Crystal  Symmetry  Functional  Remark  Result
ordered RbBr$_{0.5}$I$_{0.5}$  P4/mmm  PBE  -  cell volume per atom 41.1 Å3/atom
ordered Cd$_{0.5}$Zn$_{0.5}$Se  P6$_3$mc  PBEsol  -  mass density 5.522 g/cm3; average nearest-neighbor distance ⟨d$_{NN}$⟩ 2.494 angstrom; lattice parameter a 4.130 angstrom; c 13.67 angstrom; average Cd-site bond length (4 nearest neighbors) 2.605 angstrom
MoSTe  P6$_3$mc  PBE  doubtful: it includes the strain energy of another functional's geometry  formation energy -0.48 eV/atom
TaWSSe$_3$  P3m1  rVV10  -  DOS within ~0.2 eV of E$_F$ 0.435 states/eV per atom